Calculated properties

Formula	Space group	System	Theory	Result
CaHg2	P6/mmm	neutral Hg vacancy, 36-atom cell	HSE03	density of states within about 0.4 eV of the Fermi level 0.456 states/eV per atom
MgNi2O4	C2/m	-	DFT (LDA)	density of states within about 0.4 eV of the Fermi level 0.528 states/eV per atom; spin polarisation near the Fermi level 56.72 %; largest spin moment on one atom 0.768 μB
LaInOSe2	P4/nmm	-	DFT-HSE06	calculated band gap 1.93 eV
trigonal HfO$_{8}$W$_{2}$	P$\bar{3}$m1, no. 164	atomically thin sheet, 3 monolayers	r2SCAN+rVV10	electron affinity 5.17 eV